{"compound": "Cd3GaCr8AsS15", "space_group": "Pm, monoclinic", "method": "DFT (r2SCAN)", "V/N [Å³/atom]": 19}
{"compound": "zinc-blende Ge0.5Si0.5", "method": "r2SCAN+rVV10", "ΔE_g at 1% in-plane tensile strain [meV]": -174}
{"compound": "ScWGe2", "space_group": "I4/mmm, tetragonal", "method": "DFT (r2SCAN)", "calculated band-gap energy [eV]": 0.0}
{"compound": "Cu2C", "space_group": "Pnnm, orthorhombic", "method": "DFT (r2SCAN)", "density ρ [g/cc]": 7.21, "energy relative to the most stable decomposition products [meV atom⁻¹]": 877, "cohesion energy [eV per atom]": 4.26, "total density of states (TDOS) at E_F [per eV per atom]": 0.49}
{"compound": "Mn2TiGa", "space_group": "Fm-3m, cubic", "method": "DFT (r2SCAN)", "net spin moment [μ_B/atom]": 1.2}
{"compound": "RuNF2", "space_group": "P2/m", "method": "r2SCAN+rVV10", "remark": "the magnetic order is undecided", "net spin moment [μ_B/atom]": 0.0}
{"compound": "Mn3Al2C", "space_group": "P4132, cubic", "method": "DFT-PBEsol", "formation energy [eV per atom]": -0.2}
{"compound": "NiSi2Sb", "space_group": "P3m1, trigonal", "method": "r2SCAN+rVV10", "density ρ [g/cc]": 5.29, "energy relative to the most stable decomposition products [meV atom⁻¹]": 53, "cohesion energy [eV per atom]": 4.56, "total density of states (TDOS) at E_F [per eV per atom]": 0.21}
{"compound": "CuFeO3", "space_group": "R-3", "method": "r2SCAN+U", "rigidity modulus [GPa]": 91, "Young's modulus [GPa]": 239}
{"compound": "Hf2Nb2Fe4Ge3Si4", "space_group": "I4/mmm, tetragonal", "method": "r2SCAN, harmonic", "lowest zone-centre optical mode frequency calculated with r2SCAN (negative if imaginary) [cm-1]": 93, "highest Γ-point phonon frequency without LO-TO splitting (r2SCAN) [cm-1]": 455, "r2SCAN frequency of the softest cell-doubling mode (imaginary shown as negative) [cm-1]": 52, "r2SCAN most negative phonon frequency (0 if no imaginary modes) [cm-1]": 0, "phonon cutoff frequency from r2SCAN [cm-1]": 462, "average phonon frequency (r2SCAN) [cm-1]": 225}
{"compound": "NdMnN2", "space_group": "I-42d", "method": "DFT (r2SCAN)", "remark": "4f moments left out", "net spin moment [μ_B/atom]": 0.0}
{"compound": "Fe4S3", "space_group": "R3c, rhombohedral", "method": "r2SCAN+rVV10", "largest atomic magnetic moment [Bohr magnetons]": 2.95, "spontaneous magnetization [T]": 0.00, "energetic preference for ferromagnetism over the lowest-lying alternative ordering [meV per magnetic atom]": -101}
{"compound": "kravtsovite (PdAg2S)", "system": "(310)-oriented surface", "method": "r2SCAN+rVV10", "surface energy σ [J/m²]": 1.0}
{"compound": "K2Se2O7", "space_group": "C2, monoclinic", "method": "hybrid DFT (HSE06)", "calculated smallest direct gap [eV]": 5.43, "calculated energy gap including spin-orbit interaction [eV]": 5.26}
{"compound": "ordered BaMg1.5Zn0.5P2", "space_group": "P-3m1, trigonal", "method": "LAK", "V/N [Å³/atom]": 25}
{"compound": "Ni5B3", "space_group": "P4/ncc, tetragonal", "method": "DFT (r2SCAN)", "net spin moment [μ_B/atom]": 0.0}
{"compound": "CrAl3C3", "space_group": "R3m, rhombohedral", "method": "DFT-PBEsol", "rigidity modulus [GPa]": 68, "Young's modulus [GPa]": 180}
{"compound": "SiTe", "space_group": "Cmc21", "method": "r2SCAN+rVV10", "rigidity modulus [GPa]": 19, "Young's modulus [GPa]": 46}
{"compound": "ZrRuP2", "space_group": "Pnma", "system": "no spin", "method": "r2SCAN+rVV10", "density ρ [g/cc]": 6.14, "cohesion energy [eV per atom]": 5.81, "total density of states (TDOS) at E_F [per eV per atom]": 0.157}
{"compound": "BiRh3S6", "space_group": "Pca21", "method": "a learned potential, on a structure that the potential relaxed and DFT didn't", "mean atomic volume of the structure optimised with a machine-learned potential and not with DFT [Å³/atom]": 17.67, "MLFF formation energy E_form of the MLFF-optimised structure without DFT re-optimisation [eV per atom]": -0.426, "MLP-predicted formation energy with respect to competing phases for a structure relaxed by the MLP only, without DFT [meV atom⁻¹]": 97}
{"compound": "YFeO3", "space_group": "R3c, rhombohedral", "method": "DFT (r2SCAN)", "formation energy [eV per atom]": -2.8}
{"compound": "alpha-B2O3", "method": "derived from r2SCAN and from diffusion Monte Carlo on cohesion (with LDA's fixed nodes)", "cohesive energy per unit volume from diffusion Monte Carlo [eV/Å³]": 0.733}
{"compound": "YCr", "space_group": "P4/nmm, tetragonal", "method": "DFT (r2SCAN)", "density ρ [g/cc]": 4.81, "energy relative to the most stable decomposition products [meV atom⁻¹]": 229, "cohesion energy [eV per atom]": 3.57, "total density of states (TDOS) at E_F [per eV per atom]": 0.61}
{"compound": "BiSc2F3", "space_group": "P2/m, monoclinic", "method": "r2SCAN+rVV10", "density ρ [g/cc]": 4.97, "energy relative to the most stable decomposition products [meV atom⁻¹]": 44, "cohesion energy [eV per atom]": 5.37, "total density of states (TDOS) at E_F [per eV per atom]": 0.06}
{"compound": "monoclinic CrS", "method": "hybrid DFT (HSE06)", "calculated smallest direct gap [eV]": 2.11, "density ρ [g/cc]": 4.01, "experimental value": "density 4.09 g/cm³ (monoclinic, theoretical density)"}
{"compound": "Rb2Sr2Au3Bi", "space_group": "R-3m, rhombohedral", "method": "r2SCAN+rVV10", "formation energy [eV per atom]": -0.6}
{"compound": "V5O12", "space_group": "I-4", "system": "(310) surface", "method": "DFT (r2SCAN)", "surface energy σ [J/m²]": 0.4}
{"compound": "V2NF3", "space_group": "P4/mmm, tetragonal", "method": "r2SCAN+U", "net spin moment [μ_B/atom]": 0.0}
{"compound": "In13P11S3", "space_group": "Cc, monoclinic", "system": "(110)-oriented surface", "method": "r2SCAN+rVV10", "surface energy σ [J/m²]": 0.8}
{"compound": "Ba2Nd2Cu2Ti2O11", "space_group": "P4/mmm", "method": "DFT (r2SCAN)", "density ρ [g/cc]": 6.61, "energy relative to the most stable decomposition products [meV atom⁻¹]": -6}
{"compound": "Ti3NbAs5", "space_group": "Cm, monoclinic", "method": "r2SCAN+rVV10", "net spin moment [μ_B/atom]": 0.0}
{"compound": "PdHg2Sn", "space_group": "Cmce, orthorhombic", "method": "r2SCAN+rVV10", "V/N [Å³/atom]": 22}